| Compound | Space group | Functional | Remark | Result |
|---|---|---|---|---|
| ZrVAg | P4/nmm, tetragonal | r2SCAN | - | density of states within about 0.2 eV of the Fermi level 0.845 states/eV per atom; Drude plasma energy (mean over directions) 4.001 eV; Drude plasma energy (in the basal plane) 4.337 eV; Drude plasma energy (along c) 3.225 eV; resistivity times mean free path, ρλ (mean over directions) 12.39 10⁻¹⁶ Ω m²; resistivity times mean free path, ρλ (in the basal plane) 10.54 10⁻¹⁶ Ω m² |
| Bi3SbSe4Te2 | Cm, monoclinic | optB86b-vdW | doubtful: it includes the strain energy of another functional's geometry | energy of mixing from Sb2Se2Te and Bi2Se2Te in the R3m structure 6.146 meV/atom |